Simulation summary

[r²SCAN-D4//ωB97X-D3(BJ)] gas-phase dissociative electron attachment e⁻ + AuMe3(PMe3) → AuMe2(PMe3)⁻ (as loosely held pieces) + CH3 (remark: not checked against measurements): thermochemical threshold at 0 K = 0.54 eV